Simulation summary

Crystal, Space group, Case, Method, Result
monoclinic HfO2, P21/c, Lu on Hf's site next to interstitial Cu, hybrid DFT (HSE06), "pair binding energy (Fermi level at the host's own trapped hole's level, isolated defects minus complex) 0.37 eV; pair binding energy (EF at midgap, isolated defects minus complex) 0.34 eV; pair binding energy (EF at the CBM, isolated defects minus complex) 0.00 eV; pair binding energy (neutral defects, isolated defects minus complex) 4.85 eV"
monoclinic ZrO2, P21/c, Ga on Zr's site next to a vacancy of O, PBE0, "pair binding energy ((Ga_Zr–Vac_O)^{••} from Ga_Zr^{×} + Vac_O^{••}, isolated defects minus complex) 0.89 eV; pair binding energy ((Ga_Zr–Vac_O)^{•} from Ga_Zr′ + Vac_O^{••}, isolated defects minus complex) 1.21 eV; pair binding energy ((Ga_Zr–Vac_O)′ from Ga_Zr′ + Vac_O^{×}, isolated defects minus complex) 1.42 eV; pair binding energy ((Ga_Zr–Vac_O)′′ from Ga_Zr′ + Vac_O′, isolated defects minus complex) 1.34 eV"